Simulation summary

Pt$_5$InP in No. 123, holes | HSE06 + SOC | Seebeck coefficient at 600 K (doping 1e+18 per cm³) -2 μV/K | Seebeck coefficient at 600 K (doping 1e+19 per cm³) -1 μV/K | Seebeck coefficient at 600 K (doping 1e+20 per cm³) -1 μV/K | Seebeck coefficient at 600 K (doping 1e+21 per cm³) 5 μV/K
ordered Hg$_{0.25}$Zn$_{0.75}$S in No. 215, holes | HSE06 + SOC | Seebeck coefficient at 600 K (doping 1e+18 per cm³) 692 μV/K | Seebeck coefficient at 600 K (doping 1e+19 per cm³) 494 μV/K | Seebeck coefficient at 600 K (doping 1e+20 per cm³) 300 μV/K | Seebeck coefficient at 600 K (doping 1e+21 per cm³) 129 μV/K
Ca$_2$Ga$_2$O$_5$ in No. 46, electron carriers | r2SCAN + SOC | Seebeck coefficient at 600 K (doping 1e+18 per cm³) -443 μV/K | Seebeck coefficient at 600 K (doping 1e+19 per cm³) -249 μV/K | Seebeck coefficient at 600 K (doping 1e+20 per cm³) -91 μV/K
GaAl7N8 in Cm, electrons | HSE06 + SOC | Seebeck coefficient at 600 K (doping 1e+18 per cm³) -428 μV/K | Seebeck coefficient at 600 K (doping 1e+19 per cm³) -236 μV/K | Seebeck coefficient at 600 K (doping 1e+20 per cm³) -83 μV/K
CuAuAl$_2$Te$_4$ in No. 82, holes | HSE06 + SOC | Seebeck coefficient at 600 K (doping 1e+18 per cm³) 563 μV/K | Seebeck coefficient at 600 K (doping 1e+19 per cm³) 366 μV/K | Seebeck coefficient at 600 K (doping 1e+20 per cm³) 185 μV/K | Seebeck coefficient at 600 K (doping 1e+21 per cm³) 71 μV/K
augelite (Al$_2$(PO$_4$)(OH)$_3$), holes | HSE06 + SOC | Seebeck coefficient at 600 K (doping 1e+18 per cm³) 782 μV/K | Seebeck coefficient at 600 K (doping 1e+19 per cm³) 584 μV/K | Seebeck coefficient at 600 K (doping 1e+20 per cm³) 386 μV/K | Seebeck coefficient at 600 K (doping 1e+21 per cm³) 190 μV/K
BaAu2GeSe2S2 in C2, electrons | HSE06 + SOC | Seebeck coefficient at 600 K (doping 1e+18 per cm³) -523 μV/K | Seebeck coefficient at 600 K (doping 1e+19 per cm³) -327 μV/K | Seebeck coefficient at 600 K (doping 1e+20 per cm³) -148 μV/K | Seebeck coefficient at 600 K (doping 1e+21 per cm³) -59 μV/K
CaLaBiTe in No. 160, electron carriers | r2SCAN + SOC (remark: The undoped crystal's own electrons and holes change the coefficient by 10 μV/K or more up to 10¹⁸ per cm³ at 300 K, up to 10¹⁹ at 600 K and up to 10²⁰ at 900 K, and the second set's often at heavier doping and lower temperature too. Those values hang on the gap, and on giving electrons and holes the same relaxation time. r2SCAN usually makes a gap too narrow. HSE06 gives these bands a gap of 0.14 eV) | Seebeck coefficient at 600 K (doping 1e+18 per cm³) -117 μV/K | Seebeck coefficient at 600 K (doping 1e+19 per cm³) -189 μV/K | Seebeck coefficient at 600 K (doping 1e+20 per cm³) -176 μV/K | Seebeck coefficient at 600 K (doping 1e+21 per cm³) -56 μV/K